We ran HSE06 on KAuS<sub>3</sub>(001) surface (C2/c, monoclinic) (10.3-Å-thick slab) and found that its calculated min. direct gap is 3.186 eV.
We ran r2SCAN on a niobium dopant on a tantalum site (site 2 of 3) in TiTa<sub>3</sub>Mo<sub>4</sub> (P4/mmm, tetragonal) (1-in-12 replacement) and found that its density of states within about 0.4 eV of the Fermi energy is 0.982 states/eV per atom.
We ran HSE06 on a mercury dopant on a gold site (next to 2 Au, 2 In and 6 Ni) in Ni<sub>2</sub>Au<sub>2</sub>In (C2/c, monoclinic) (1-in-12 replacement) and found that its density of states within about 0.4 eV of the Fermi energy is 0.384 states/eV per atom.
We ran PBEsol on SnPb<sub>3</sub>F<sub>12</sub> (P4/mmm, tetragonal) and found that its m<sub>e</sub>* is 0.41 m_0.
When a bromine dopant on a selenium site in Hf<sub>4</sub>AlC<sub>2</sub>Se (P-6m2, hexagonal) (1-in-4 replacement) is calculated with HSE06, the density of states within about 0.4 eV of the Fermi energy is 0.205 states/eV per atom.
When a neutral In-on-Y antisite in Y3In3ZrTe8 (R-3m) (30-atom cell, from the pure elements) is calculated with MACE-MPA-0 (machine-learned potential), the E<sub>form</sub> is 3.07 eV.
When Ta<sub>2</sub>O<sub>5</sub> (C2/m, monoclinic) is calculated with HSE06 (remark: doubtful: two programs disagree under PBEsol), the unit-cell edge length c is 5.886 Å.
We ran PBEsol on Fe<sub>5</sub>Al<sub>3</sub> (Cmmm, orthorhombic) and found that its density of states within about 0.4 eV of the Fermi energy is 1.042 states/eV per atom, its near-E<sub>F</sub> spin polarization is -14.95 %, its largest atomic spin magnetic moment is 2.007 μB, its magnetocrystalline anisotropy per atom (positive favours an easy axis over an easy plane) is -0.015 meV per atom, its K<sub>MCA</sub> (> 0 for an easy axis) is -0.211 MJ/m³ and its orbital magnetic moment of the most magnetic element is 0.026 μB.
When a cadmium dopant on a copper site in YCuF<sub>6</sub> (R-3, rhombohedral) (1-in-4 replacement) is calculated with HSE06 (remark: doubtful: it includes the strain energy of another functional's geometry), the substitution energy is 0.93 eV.
When the (010) surface of CoCu5Al4 (C2/m) (4.0 Å film) is calculated with HSE06, the WF is 4.52 eV.
We ran PET-MAD-S 1.6 (machine-learned potential) on the Mo_W defect (site 3 of 3) in W3ReSe8 (Pmm2) (on 1 of 6 sublattice sites) (remark: doubtful: it includes the strain energy of another functional's geometry) and found that its substitution energy is -0.40 eV.
When W substituting for Sc (site 2 of 2) in Sc4C2Bi (R-3m) (6.25% W) is calculated with r2SCAN+SOC, the density of states within about 0.4 eV of the Fermi energy is 0.588 states/eV per atom.
We ran PET-OMat-S (machine-learned potential) on PdNi<sub>3</sub>(10-10) surface (R-3m, rhombohedral) (5.9-Å-thick slab) and found that its E<sub>surf</sub> is 1.91 J m⁻².
We ran PBEsol on a neutral tellurium monovacancy (site 2 of 6) in Cd<sub>5</sub>HgTe<sub>6</sub> (P1, triclinic) (24-atom cell, chemical potentials of the pure elements) and found that its E<sub>form</sub> is 1.89 eV.
When Ti<sub>3</sub>Ir<sub>2</sub>Ge<sub>3</sub>(10-10) surface (P-62m, hexagonal) (18.3-Å-thick slab) is calculated with optB88-vdW (remark: doubtful: it includes the strain energy of another functional's geometry), the E<sub>surf</sub> is 2.05 J m⁻².
When an antimony dopant on a phosphorus site in CaFeIrP<sub>2</sub> (I-4m2, tetragonal) (1-in-10 replacement) is calculated with r2SCAN (remark: doubtful: the cells may differ in a second way, such as a distortion that only some of them made, so their differences needn't come from the stated change), the a-axis lattice constant is 3.894 Å, the unit-cell edge length c is 11.03 Å, the average distance from the dopant site to its 5 nearest neighbors is 2.628 Å and the relative change in volume per atom is 10.88 %.
We ran r2SCAN+rVV10 on a neutral platinum monovacancy in NbCo<sub>4</sub>Pt (F-43m, cubic) (24-atom cell, chemical potentials of the pure elements) (remark: doubtful: it includes the strain energy of another functional's geometry) and found that its E<sub>form</sub> is 3.41 eV.
We ran PBEsol+DMFT on a neutral O interstitial in Ru5CuAl6 (Immm) (24-atom cell) and found that its max. long-lived d moment (PM state) is 0.134 μB and its maximum instantaneous local moment of a d shell is 1.429 μB.
When a neutral germanium monovacancy (site 3 of 3) in La<sub>2</sub>Rh<sub>3</sub>ZnGe<sub>4</sub> (P-4m2, tetragonal) (supercell of 30 atoms) is calculated with HSE06, the density of states within about 0.4 eV of the Fermi energy is 0.466 states/eV per atom.
We ran MS1 on Ta3NbS8 (Immm) and found that its density of states within about 0.4 eV of the Fermi energy is 0.487 states/eV per atom.
We ran r2SCAN+SOC on a tungsten dopant on a gold site in β-Ti<sub>3</sub>Au (Pm-3n, cubic) (1-in-8 replacement) and found that its density of states within about 0.4 eV of the Fermi energy is 1.129 states/eV per atom.
We ran r2SCAN on NbCo<sub>3</sub>(100) surface (Pmmn, orthorhombic) (8.2-Å-thick slab) and found that its density of states within about 0.2 eV of the Fermi energy is 0.778 states/eV per atom, its near-E<sub>F</sub> spin polarization is -36.58 % and its largest atomic spin magnetic moment is 1.457 μB.
We ran AM05 on a chlorine dopant on a selenium site in Cd<sub>2</sub>HgSeTe<sub>2</sub> (Cmc2<sub>1</sub>, orthorhombic) (1-in-6 replacement) (remark: doubtful: it includes the strain energy of another functional's geometry) and found that its substitution energy is 0.31 eV.
We ran HSE06 on TaPt<sub>8</sub>(110) surface (I4/mmm, tetragonal) (11.8-Å-thick slab) and found that its calculated bandgap is 0.00 eV.